First-principles data

Calculations on the reaction [C2H3O2]* + Ru(EtCp)(NC4H4) → EtCp* + [C2H3O2]Ru(NC4H4) (Ru(EtCp)(NC4H4) = (ethylcyclopentadienyl)(pyrrolyl)ruthenium) at a full inhibitor layer of acetic acid (bound by AcOH + OH* → C2H3O2* + H2O; 3.4 per nm²) on amorphous SiO₂ with 4.1 OH per 100 Å² of surface (supercell area of 1.45 nm²) with r²SCAN+rVV10 (remark: not checked against measurements; a higher saddle may lie on the way; from a constrained structure, not a true saddle; one patch of a glass that a learned potential made; the slab has a lower form) yield a transition-state energy (relative to the separated reactants) of 1.97 eV and an activation barrier (from the adsorbed state) of 2.73 eV. With r²SCAN+rVV10, we obtain for the reaction Hf(NEtMe)4 → C12H31HfN4* + H* (by C-H scission; Hf(NEtMe)4 = tetrakis(ethylmethylamido)hafnium) at a full inhibitor layer of acetic acid (bound by AcOH → C2H3O2* + ½ H2; 7.4 per nm²), less one molecule per cell, on clean tungsten (110) surface (supercell area of 1.48 nm²) (remark: not checked against measurements; an unconfirmed saddle) a transition-state energy (relative to the separated reactants) of 1.25 eV, an activation barrier (from the adsorbed state) of 1.85 eV and a shift of the transition-state energy by the inhibitor (inhibited less uninhibited surface, each at its best site) of 4.66 eV. Calculations on the reaction MoF6 → MoF5* + F* at a full inhibitor layer of acetic acid (bound by AcOH + NH2* → C2H3O2* + NH3; 4.3 per nm²), less one molecule per cell, on amorphous Si3N4 with 4.3 NH2 and 4.3 NH per nm² (1.16 nm² cell) with rev-vdW-DF2//r²SCAN+rVV10 (remark: not checked against measurements; its edge-sharing tetrahedra may be unusually reactive; one patch of a glass that a learned potential made; the slab has a lower form) yield a transition-state energy (relative to the separated reactants) of -0.05 eV, an activation barrier (from the adsorbed state) of 0.48 eV, a shift of the transition-state energy by the inhibitor (inhibited less uninhibited surface, each at its best site) of 0.40 eV and a reaction energy (from the separated reactants to the adsorbed products) of -0.95 eV. Calculations on the reaction [C4H9S]* + AlCl3 → Cl* + [C4H9S]AlCl2* at a full inhibitor layer of butanethiol (bound by BuSH → C4H9S* + ½ H2; 5.7 per nm²), less one molecule per cell, on clean ruthenium (0001) surface (supercell area of 1.57 nm²) with rev-vdW-DF2//r²SCAN+rVV10 (remark: not checked against measurements; a higher saddle may lie on the way; an unconfirmed saddle) yield a transition-state energy (relative to the separated reactants) of -1.35 eV and an activation barrier (from the adsorbed state) of 0.67 eV.